Bi2Se2Te, freestanding sheet, 180°-twisted bilayer, Se-on-Te stacking by LAK -> E_vac − E_CBM 4.45 eV